First-principles data

Task: estimate the r2SCAN+rVV10 result for the ligand transfer F* + Si(CH3)3(NMe2) → NMe2* + SiF(CH3)3, which hands NMe2 to a top Si atom (originally bonded to 3 O and 1 F) on am-SiO2 with 4.1 F per nm² of surface (1.45 nm² cell) (remark: one patch of a glass that a learned potential made; the surface is metastable, as it has a lower form).
Answer: N-Si separation at the saddle point (bond formed in the reaction) 1.82 Å, Si-F separation at the saddle point (bond formed in the reaction) 1.92 Å, Si-N separation at the saddle point (bond broken in the reaction) 2.08 Å, F-Si separation at the saddle point (bond broken in the reaction) 1.88 Å and ν_imag of the transition state (lower bound) 126 cm^-1